Simulation summary

SmZnPO (R-3m), at T = 300 K; r²SCAN; frequency below which heat is carried (50%) 51 cm-1; frequency below which heat is carried (90%) 118 cm-1
A15 Nb3Pt (Pm-3n), at T = 300 K; r²SCAN; frequency below which heat is carried (50%) 90 cm-1; frequency below which heat is carried (90%) 221 cm-1
titanium iron ruthenium germanide (TiFeRuGe) (F-43m), at T = 300 K; r²SCAN; frequency below which heat is carried (50%) 125 cm-1; frequency below which heat is carried (90%) 240 cm-1
platinum titanium oxide (PtTiO4) (I41md), at T = 600 K; r²SCAN; frequency below which heat is carried (50%) 77 cm-1; frequency below which heat is carried (90%) 185 cm-1
La2Te4O11 (C2/c), at 600 K; r²SCAN; frequency below which heat is carried (50%) 37 cm-1; frequency below which heat is carried (90%) 247 cm-1
PtGeS3 (C2/m), at T = 600 K; r²SCAN+rVV10; frequency below which heat is carried (50%) 65 cm-1; frequency below which heat is carried (90%) 139 cm-1
PbCl2-type BaBrCl (Pnma), at T = 300 K; r²SCAN+rVV10; frequency below which heat is carried (50%) 29 cm-1; frequency below which heat is carried (90%) 88 cm-1
Rb2LiAsO4 (Cmc21), at T = 300 K; r²SCAN; frequency below which heat is carried (50%) 43 cm-1; frequency below which heat is carried (90%) 147 cm-1
Ba3Rh2MoO9 (P63/mmc), at 600 K; r²SCAN; frequency below which heat is carried (50%) 67 cm-1; frequency below which heat is carried (90%) 228 cm-1
rhombohedral NdOF, at T = 600 K; r²SCAN; frequency below which heat is carried (50%) 69 cm-1; frequency below which heat is carried (90%) 182 cm-1
Sc2Te5O13 (P-1), at 300 K; r²SCAN+rVV10; frequency below which heat is carried (50%) 38 cm-1; frequency below which heat is carried (90%) 118 cm-1
strontium phosphide (Sr3P14) (P21/c), at T = 600 K; r²SCAN; frequency below which heat is carried (50%) 34 cm-1; frequency below which heat is carried (90%) 99 cm-1